{"formula": "ScSnIO6", "sg": "P312", "xc": "DFT (PBEsol)", "remark": "doubtful: two programs disagree under PBEsol", "formation energy per atom [eV/atom]": -1.58}
{"formula": "NaMnAs", "sg": "P4/nmm, no. 129", "xc": "DFT-LDA", "remark": "not the ground state; doubtful: it includes the strain energy of another functional's geometry", "formation energy per atom [eV/atom]": -0.26}
{"formula": "La2Sb2O4I3Br", "sg": "I4mm", "xc": "r²SCAN+D3(BJ)", "formation energy per atom [eV/atom]": -2.16}
{"formula": "Ag2TiBr6", "sg": "R-3", "xc": "r²SCAN+rVV10", "formation energy per atom [eV/atom]": -1.12}